Q: What does r2SCAN+SOC give for the neutral In vacancy (VIn) (next to 1 Ge and 5 S) in In4GeS3 (space group I4/mmm, No. 139) (32-atom supercell, referenced to the pure elements) (remark: doubtful: it includes the strain energy of another functional's geometry)?
A: The defect formation energy is 0.3 eV.

Task: estimate the r2SCAN result for the neutral Al vacancy (VAl) in Rh3CuAl2 intermetallic (space group P4/mmm, No. 123) (24-site supercell).
Answer: density of states within about 0.4 eV of the Fermi level 0.710 states/eV per atom

Q: What does r2SCAN give for Sr4CaCdAl14 intermetallic (space group I-42m, No. 121)?
A: The energy of formation is -0.2 eV/atom.

Q: What does PBEsol give for Ag-site Mg (MgAg) in calcium palladium silver arsenide (Ca2Pd3AgAs4) (space group P-4m2, No. 115) (1/4 substitution)?
A: The density of states within about 0.4 eV of the Fermi level is 0.348 states/eV per atom.

Task: estimate the PBEsol result for the (100) facet of strontium cadmium antimonide (Sr2CdSb2) (space group Cmc21, No. 36) (d_slab = 7.1 Å).
Answer: calculated smallest direct gap 0.328 eV

Task: estimate the HSE06 result for Sc-site Zr (ZrSc) in YScRhNi intermetallic (space group F-43m, No. 216) (1/8 substitution).
Answer: substitution energy 0.4 eV

Q: What does r2SCAN give for In-site Zr (ZrIn) in tetragonal silver indium sulfide (Zr doping level: 25%)?
A: The lattice constant a is 5.854 Å, the lattice constant c is 11.60 Å, the mean distance from the doped site to its 4 nearest neighbours is 2.459 Å and the change in volume per atom is 0.893 %.

Task: estimate the PBEsol result for the (100) facet of RhNi intermetallic (space group I41/amd, No. 141) (d_slab = 9.0 Å).
Answer: surface energy 2.8 J/m2

Q: What does r2SCAN give for the (010) surface of ZrNbNiP (space group P21/m) (5.3 Å film)?
A: The density of states within about 0.2 eV of the Fermi level is 0.908 states/eV per atom.

Q: What does HSE06 give for a neutral Pb vacancy in Pb2AuI7 (space group P-1) (30-atom cell) (remark: doubtful)?
A: The calculated widest gap near the Fermi level is 1.435 eV.

Q: What does PET-OMAD-S+D3(BJ) (machine-learned potential) give for In2Ga2Se3Te (space group Pm, No. 6)?
A: The volume is 26 Å³/atom.

Task: estimate the optB88-vdW result for a slab model of the (0001) surface of scandium tin oxide (Sc6Sn2O) (~10 Å thick, indexed on the ordered crystal's axes, outermost Sc replaced by Ga).
Answer: density of states within about 0.2 eV of the Fermi level 0.678 states/eV per atom